Computed values

formula & functional & remark & Cu–V pair migration energy (Ir sites) [eV] \\
\hline
transgranular (lattice) diffusion of Cu in fcc Ir & DFT (PBEsol) & the same calculation in r2SCAN missed its lab check & 2.46 \\